With EV93, we obtain for an atomically thin sheet of UB<sub>2</sub>O<sub>6</sub> (space group C2/c, #15) (1 monolayer) a VBM depth below vacuum of 7.49 eV.

Calculations on CrKS<sub>2</sub>(10-10) (space group P-3m1, #164) (9.3 Å thick) with HSE06 hybrid DFT yield a maximum site-projected spin moment of 3.109 Bohr magnetons.

With r2SCAN meta-GGA, we obtain for ordered CdS<sub>0.75</sub>Se<sub>0.25</sub>(010) (space group C2/m, #12) (9.6 Å thick) a calculated VBM–CBM gap of 0.00 eV.

With r2SCAN+rVV10, we obtain for Na<sub>2</sub>K<sub>3</sub>RbAs<sub>2</sub> (space group P3m1, #156) an E<sub>f</sub> of -0.50 eV/atom.

Calculations on Ti2Ta3NbMo10 (space group Pmmm) with r2SCAN meta-GGA yield an average distance between Nb and its 8 nearest neighbours of 2.757 Å.

With DFT (PBEsol), we obtain for As substituting for Se (site 2 of 3) in La3AgSnSe7 (space group P63) (1 in 14) a unit cell dimension a of 10.80 Å, a unit-cell parameter c of 6.111 Å, an average distance from the dopant site to its nearest neighbor of 2.631 Å and a per-atom volume change ΔV/V<sub>0</sub> of -1.101 %.

Calculations on CuNi<sub>3</sub>Fe<sub>2</sub>(101) (space group P4/mmm, #123) (12.1 Å thick) with DFT (PBEsol) yield a work function φ of 4.52 eV.

Calculations on a nitrogen substitutional on oxygen (next to 4 Gd) in Zr<sub>2</sub>Gd<sub>2</sub>O<sub>7</sub> pyrochlore (substituted fraction x = 1/28) with r2SCAN meta-GGA yield a total spin moment per cell of 57 Bohr magnetons and a maximum site-projected spin moment of 6.924 Bohr magnetons.

With HSE06 hybrid DFT, we obtain for a hafnium substitutional on niobium (next to 3 S and 3 Se) in Nb<sub>2</sub>Li<sub>2</sub>Se<sub>3</sub>S (space group P3m1, #156) (substituted fraction x = 1/8) a calculated widest DOS gap near the Fermi level E<sub>F</sub> of 0.806 eV and a calculated highest occupied to lowest unoccupied eigenvalue gap of 0.000 eV.

With WC, we obtain for Al<sub>4</sub>AgCo<sub>2</sub>(11-20) (space group R3m, #160) (7.0 Å thick) a DOS within ~0.2 eV of E<sub>F</sub> of 0.756 states/eV per atom, a spin polarisation near the Fermi level of -33.98 % and a maximum site-projected spin moment of 1.510 Bohr magnetons.

With HSE06 hybrid DFT, we obtain for Li substituting for Hg (site 2 of 2) in CdHgTe2 (space group P3m1) (1 in 8) a calculated widest DOS gap near the Fermi level E<sub>F</sub> of 0.837 eV and a calculated highest occupied to lowest unoccupied eigenvalue gap of 0.000 eV.

Calculations on Ni<sub>5</sub>Co<sub>6</sub>Ir (space group Immm, #71) with PBEsol+DMFT yield a calculated VBM–CBM gap of 0.00 eV.

Calculations on CoRuY<sub>2</sub> (space group P4/mmm, #123) with DFT (PBEsol) yield a DOS within ~0.4 eV of E<sub>F</sub> of 0.826 states/eV per atom.

Calculations on an arsenic substitutional on tin in Sn<sub>2</sub>YCa (space group P4/mmm, #123) (substituted fraction x = 1/16) with WC (remark: doubtful: it includes the strain energy of another functional's geometry) yield an energy of substitution of -0.37 eV.

With DFT (PBEsol), we obtain for CsGeTaS<sub>5</sub> (space group P-1, #2) a cell volume per atom of 26.1 A^3/atom.

With vdW-DF-cx, we obtain for RhAsTe(001) (space group P2<sub>1</sub>3, #198) (12.3 Å thick) an E<sub>vac</sub> − E<sub>CBM</sub> of 4.62 eV.